Computed values

## gas-phase reaction MoCp(allyl)(CO)2 + H2 → MoCpH(CO)2 + propene
r²SCAN-D4//PBE0-D3(BJ) results
remark: not checked against measurements; oxidative addition wasn't searched
one-step activation enthalpy at 298 K relative to the separated reactants: 196.9 kJ/mol